Simulation summary

| Compound | Case | Method | Remark | Result |
|---|---|---|---|---|
| tetragonal BaWO4(001) grown on tetragonal Cu2HgGeS4(001) | - | r2SCAN+rVV10 with HSE06 band edges | - | valence offset (film less substrate) -3.30 eV; conduction offset (film less substrate) 1.83 eV |
| tetragonal BaWO4(101) grown on tetragonal ScPO4(100) | - | r2SCAN+rVV10 with HSE06 band edges | - | valence offset (film less substrate) -0.26 eV; conduction offset (film less substrate) -0.75 eV |
| P63mc InN(0001)A on P3121 BiPO4(0001) | - | r2SCAN+rVV10 | - | work of separation 1.74 J/m²; shortest distance across 2.13 Å |
| P63mc GaN(11-20) on Fddd BaAu2P4(001) | - | r2SCAN+rVV10 | - | shortest distance across 1.78 Å |
| interface of AlxGa1−xAs (x = 0.625) with AlAs1−xPx (x = 0.0625) grown on GaAs(110) | - | HSE06 with spin–orbit coupling | - | electron barrier from the first layer into the second -0.225 eV; hole barrier from the first layer into the second 0.259 eV; calculated first layer's gap 1.952 eV; calculated second layer's gap 1.986 eV |
| monoclinic Nb2O5(100) grown on cubic MgAl2O4(111) | - | r2SCAN+rVV10 with HSE06 band edges | - | valence offset (film less substrate) -0.40 eV; conduction offset (film less substrate) -3.56 eV |
| Nb2O5(100) (B-type pentoxide structure)–Cu(001) interface | - | r2SCAN+rVV10 with HSE06 band edges | - | electron barrier 0.37 eV |
| orthorhombic GeSe(100) grown on hexagonal MoSe2(0001) | - | r2SCAN+rVV10 | - | work of separation 0.42 J/m²; shortest distance across 3.41 Å; interface dipole -0.03 eV |
| P21/c Ba2TiO4(10-1) on Fm-3m CsF(110) | - | r2SCAN+rVV10 with HSE06 band edges | - | valence offset (film less substrate) 2.39 eV; conduction offset (film less substrate) 0.81 eV |
| interface of AlxGa1−xN (x = 0.4375) with AlN grown on Al0.625Ga0.375N(0001) | - | HSE06 with spin–orbit coupling | - | electron barrier from the first layer into the second 0.877 eV; calculated first layer's gap 4.214 eV; calculated second layer's gap 5.426 eV |
| P3121 GaPO4(10-12) on F-43m NdPdBi(110) | - | r2SCAN+rVV10 with HSE06 band edges | 4f levels left out | valence offset (film less substrate) -4.35 eV; conduction offset (film less substrate) 2.15 eV |
| PbZr0.25Sn0.75O3/BaHf0.75Ti0.25O3 on BaHf0.75Ti0.25O3(001) | - | a dielectric-dependent hybrid with spin–orbit coupling | - | hole barrier from the first layer into the second 0.778 eV; calculated first layer's gap 3.408 eV; calculated second layer's gap 4.409 eV |
| Ni2Si on 3C-SiC(110) | - | r²SCAN | - | interface energy 2.31 J/m² |
| CaMoO4(112) (scheelite structure)–Ir(111) interface | - | r2SCAN+rVV10 | this method failed a lab check: a work of adhesion's change between two substrates | work of separation 0.82 J/m²; work of adhesion (at most twice the metal's surface energy) 0.82 J/m²; contact angle 136 degrees |
| amorphous SiO2/largely crystalline HfO2 with an oxide layer of 75% Th and 25% Sr | - | r2SCAN with HSE06's opening | a learned potential made the glass | calculated slab gap 4.918 eV |
| hexagonal LiPd(0001) grown on trigonal Ge2Sb2Te5(0001) | - | r2SCAN+rVV10 | - | shortest distance across 2.63 Å; interface dipole 0.67 eV |
| monoclinic HfO2(10-1) grown on hexagonal ZnO(10-10) | - | r2SCAN+rVV10 | - | work of separation 1.83 J/m²; shortest distance across 1.98 Å; interface dipole 0.41 eV |
| crystalline Ni on an Al2O3 substrate, interfacial oxygen 4.5 nm⁻² | - | r²SCAN | a learned potential made the glass; this method failed its lab check | effective work function 5.576 eV |
| 3C-SiC(001) contacted by Zn | - | r²SCAN | - | interface energy 1.84 J/m² |
| diamond(001) contacted by Ni4B3 | - | r²SCAN | - | interface energy 3.82 J/m² |
| rhombohedral PdCoO2(01-15) grown on cubic CaTe(100) | - | r2SCAN+rVV10 | - | shortest distance across 2.28 Å; interface dipole 0.04 eV |
| tetragonal MnF2(101) grown on zircon-type ZrSiO4(110) | - | r2SCAN+rVV10 with HSE06 band edges | - | valence offset (film less substrate) 0.84 eV; conduction offset (film less substrate) -0.83 eV |
| bilayer with BiOBr on top of GeS | - | r2SCAN+rVV10 | - | binding energy 13.54 meV/Å²; spacing 3.374 Å; interface dipole -0.097 eV |
| Ni in place of Co at the interface of CoSi2(111) on Si(111), type B | 1.95×10¹⁴ per cm² | HSE06 | the contact is strongly strained; an idealized interface; the same calculation in r2SCAN failed its lab check | segregation energy (from the interior of CoSi2) 0.62 eV |
| bilayer HfS2 | - | r2SCAN+rVV10 | - | normal stiffness 59.6 GPa/nm; shear stiffness 16.2 GPa/nm; gap between the layers' outermost nuclei 3.025 Å |
| YF3(010) (β-YF3 structure)–Rh(111) interface | - | r2SCAN+rVV10 | - | spacing 2.63 Å |
| P-4m2 InGaAs2(100) [zincblende (110)] on Cmcm MgTi2O5(001) | - | r2SCAN+rVV10 | - | work of separation 0.52 J/m²; shortest distance across 2.24 Å; interface dipole 1.47 eV |
| monolayer HfSe2 on Sn(100) | - | r2SCAN+rVV10 | - | unrelaxed work of separation 0.391 J/m²; spacing 3.281 Å; work function of the contact 4.221 eV; change of vacuum level on adding the sheet 0.731 eV |
| AlN(10-10) contacted by VPt | - | r²SCAN | - | interface energy 2.33 J/m² |
| Pd3Be on an Al2O3 substrate | - | r2SCAN with HSE06 band edges | a learned potential made the glass; doubtful | hole barrier 3.566 eV |
| largely disordered BeIr on an Al2O3 substrate, interfacial oxygen 2 nm⁻² | - | r2SCAN with HSE06 band edges | a learned potential made the glass; doubtful | hole barrier 3.72 eV |
| AlN(0001) contacted by CuGa2 | - | r2SCAN with HSE06 band edges | this method failed its lab check | electron barrier 2.71 eV; hole barrier 2.89 eV |